First-principles data

Compound, Space group, Method, Result
Sn6Ni2Co, I4/mmm, PET-OMat-S (machine-learned potential), G_VRH 28.92 GPa; polycrystalline Young's modulus (Hill) 77.32 GPa; elastic tensor component C11 116.2 GPa; elastic tensor component C12 71.37 GPa; elastic tensor component C13 49.79 GPa; elastic tensor component C33 136.0 GPa
WNbGeSi3, Cm, PBE, calculated electronic band gap 0.00 eV